DFT results

| Crystal | Space group | Functional | Remark | Result |
|---|---|---|---|---|
| Ba3Sc2ZrO9 | P-3m1 | HSE | - | stiffness matrix element C33 221.9 GPa; stiffness matrix element C44 78.45 GPa; VRH Poisson's ratio 0.281; polycrystalline longitudinal sound velocity 6.432 km/s; S-wave velocity of the polycrystalline material 3.550 km/s; elastic-constant Debye temperature T$_D$ 481.5 K |
| brownmillerite-type Ca$_2$Co$_2$O$_5$ | Ima2, orthorhombic | GGA-PBEsol | not the ground state | magnetization M 0.5 μ_B/atom |
| Na$_2$CdSnS$_4$ | I-4, tetragonal | GGA-PBEsol | - | orientationally averaged electronic relative permittivity ε$_r$,∞ 4.631; mean long-wavelength refractive index 2.152; birefringence (n$_e$ − n$_o$) 0.041 |
| K$_2$LiAs | R3m, rhombohedral | WC | doubtful | directional harmonic mean hole mass ⟨1/m$_h$*⟩⁻¹ 0.281 m_0 |